Calculated properties

crystal; symmetry; case; theory; result; observed
Ge2Y; P6/mmm; -; PET-OMAD-S (machine-learned potential); enthalpy of formation -0.59 eV atom⁻¹; -
CaCu2Ge4La; Amm2; -; WC; D(E) averaged from about 0.4 eV below to about 0.4 eV above EF 0.330 states/eV per atom; -
dicobalt carbide (Co2C); Pnnm; -; GGA-PBEsol; D(E) averaged from about 0.4 eV below to about 0.4 eV above EF 1.035 states/eV per atom; -
dinickel boride (Ni2B); I4/mcm; -; GGA-PBEsol; enthalpy of formation -0.35 eV atom⁻¹; formation enthalpy = -63.8 kJ/mol (tetragonal, 298 K)
CaFe2Ni3; P6/mmm; -; DFT-LDA; net magnetization 1.18 μB/atom; -
copper aluminum ditelluride (CuAlTe2); I-42d; -; GGA-PBEsol; conduction-band effective mass 0.10 m_e; -
Ag4Al2BaSr; C2/m; 2:2 superlattice; mBEEF; D(E) averaged from about 0.4 eV below to about 0.4 eV above EF 0.532 states/eV per atom; -
GaGeIr2; P2_1/c; 2:2 superlattice; r²SCAN; enthalpy of formation -0.36 eV atom⁻¹; -